Computed values

r2SCAN meta-GGA gives missing O atom with 2 H atoms added, near the boundary of amorphous Al₂O₃ on amorphous InGaZnO₄ (depth in a-InGaZnO₄ = 0.7 Å, relative to interface 2) (remark: one site in one model; a lower structure may be missing; the passivant doesn't stay bonded at the defect; an unsure charge correction; its depth differs with its charge; not checked against measurements) a binding energy against dissociation into 2 free H atoms (positive = bound), at EF = EV of amorphous InGaZnO₄ of 9.56 eV, a binding energy of 2 H relative to free atoms (positive = bound), with the Fermi level at midgap of amorphous InGaZnO₄ of 8.05 eV and an energy required to remove 2 H as free atoms, with EF at the CBM of amorphous InGaZnO₄ of 6.54 eV.

r2SCAN meta-GGA predicts that an O vacancy with added 2 H near the interface of HfO2 on Si(001) (0.3 Å into the amorphous HfO2 from interface 1, the upper (001) face of Si against HfO2) (remark: one site in one model; the defect moves or rebonds away from this site; a nearby site is lower; the passivant doesn't stay bonded at the defect; its depth differs with its charge; not checked against measurements) has a binding energy (positive if bound) relative to 2 free H atoms (Fermi level at the VBM of Si) of 5.95 eV.

HSE06 hybrid DFT gives missing O atom with 2 H atoms added, near the boundary of amorphous SiO₂ on amorphous InGaZnO₄ (depth in a-SiO₂ = 0.3 Å, relative to interface 1) (remark: one site in one model; a nearby site is lower; a lower state of another sort isn't counted; not checked against measurements) a total energy gain from adding 2 free H atoms, charge state +2 throughout of 6.44 eV and an energy required to remove 2 H as free atoms, with EF at the CBM of amorphous InGaZnO₄ of 6.44 eV.

HISS predicts that an O vacancy with 2 added H atoms near the amorphous Al₂O₃/bixbyite In₂O₃(001) interface (depth in a-Al₂O₃ = 5.2 Å, relative to interface 1) (remark: one site in one model; a nearby site is lower; a lower state of another sort isn't counted; a lower structure may be missing; not checked against measurements) has a total energy gain from adding 2 free H atoms, charge state +2 throughout of 6.36 eV.

r2SCAN meta-GGA gives missing O atom with 2 H atoms added, near the boundary of amorphous HfO₂ on amorphous In₃GaZn₂O₈ (depth in a-HfO₂ = 0.0 Å, relative to interface 2) (remark: one site in one model; includes a wider rearrangement of the stack; a lower structure may be missing; not checked against measurements) a total energy gain from adding 2 free H atoms, charge state +2 throughout of 5.02 eV.

HISS predicts that missing O atom with 2 H atoms added, near the boundary of amorphous HfO₂ on amorphous InGa₃Zn₂O₈ (depth in a-HfO₂ = 0.2 Å, relative to interface 1) (remark: one site in one model; includes a wider rearrangement of the stack; a lower structure may be missing; not checked against measurements) has a total energy gain from adding 2 free H atoms, charge state +2 throughout of 4.19 eV.

HSE06 hybrid DFT predicts that missing O atom with 2 H atoms added, near the boundary of amorphous HfO₂ on amorphous InGaZn₄O₇ (depth in a-HfO₂ = 5.4 Å, relative to interface 1) (remark: one site in one model; the defect moves or rebonds away from this site; a lower structure may be missing; not checked against measurements) has a total energy gain from adding 2 free H atoms, charge state +2 throughout of 4.26 eV.

HSE06 hybrid DFT predicts that missing O atom with 2 H atoms added, near the boundary of amorphous Al₂O₃ on amorphous InGaZn₄O₇ (depth in a-Al₂O₃ = 1.9 Å, relative to interface 1) (remark: one site in one model; a lower structure may be missing; the passivant doesn't stay bonded at the defect; its depth differs with its charge; not checked against measurements) has a binding energy against dissociation into 2 free H atoms (positive = bound), at EF = EV of amorphous InGaZn₄O₇ of 9.09 eV and a binding energy of 2 H relative to free atoms (positive = bound), with the Fermi level at midgap of amorphous InGaZn₄O₇ of 6.62 eV.